First-principles data

Q: What does PBE give for ZnK4PAs (R3m)?
A: The C33 is 39.84 GPa and the C44 is 4.60 GPa.

Task: estimate the PBEsol result for Mg3PAs (Pmm2) (+1.5% biaxial strain in the (010) plane).
Answer: longest As bond length in the first coordination shell 2.711 angstrom and strain along the (010) plane normal -0.789 %